Computed values

crystal; space group; system; theory; remark; result
Rh₄HfLa₂Ge₃; P4̄m2; +2% biaxial strain parallel to (100); DFT-PBEsol; -; volume 19.0 Å³ per atom
AlS; P3̄m1; -; r2SCAN+D3(BJ); -; "elastic constant C33 33.20 GPa; elastic constant C44 7.87 GPa; Poisson's ratio (Hill average) 0.258"
BaCuSO; Pmmm; +1.5% uniaxial strain along [001], other dimensions held; DFT-r2SCAN; -; "density of states within about 0.2 eV of the Fermi level 0.385 states/eV per atom; mean Fermi velocity 4.511 10⁵ m/s"
Al₂Cd₂S₂Se₃; P3̄m1; constrained to the Mg₂Al₂S₂Se₃ lattice; rev-vdW-DF2; -; mean electron effective mass 0.27 electron masses
SnAuNi₄; C2/m; -; DFT-PBEsol; -; mean distance from the Au site to its 12 nearest neighbours 2.639 Å
Pb₂Mg₂P₃As; C2; -; PET-MAD-S 1.6 (machine-learned potential); -; "shear modulus (Hill average) 22.53 GPa; Young's modulus (Hill average) 59.19 GPa; Poisson's ratio (Hill average) 0.314; longitudinal speed of sound in a polycrystal 4.154 km/s; transverse speed of sound in a polycrystal 2.165 km/s; elastic Debye temperature 239.7 K"
CuRuMg₂; P4/mmm; +1% biaxial strain parallel to (110); SCAN; -; "density of states within about 0.2 eV of the Fermi level 0.445 states/eV per atom; mean Fermi velocity 4.712 10⁵ m/s"
Tl₅Ir₂Ba; Immm; -; MACE-MPA-0 (machine-learned potential); without LO-TO splitting; highest zone-center phonon frequency 179 cm⁻¹